Calculated properties

Calculations on a Zn monovacancy (V(Zn)) in wurtzite ZnO (charge -1, spin 1/2, about Cs symmetry, nucleus: Zn with 4 O at 1.94 to 2.00 Å, 2.0 Å from the atom with the most spin, mean of 2 alike) with r2SCAN on HSE06 geometries yield a ⁶⁷Zn quadrupolar coupling constant CQ of 13.4 MHz and a Voronoi spin population of the atom of 0.009 electrons.